Calculated properties

1. Li (Fm-3m), (110) surface, 7.6 Å film: MACE-MPA-0 (machine-learned potential) surface energy 0.5 J/m²
2. gallium aluminum arsenide GaAl₂As₃ (#156), (11-20) slab, slab thickness = 6.0 Å: DFT (PBE) electron affinity 4.8 eV
3. cobalt selenide CoSe (#194): DFT (PBEsol) formation energy per atom -0.2 eV per atom; vs experiment: formation enthalpy = -14.6 kcal/mol, or -0.317 eV/atom (298 K)
4. In₄Te₂SeS (#6), ultrathin sheet, thickness 1 layer: PBE+D3(BJ) formation energy per atom -0.3 eV per atom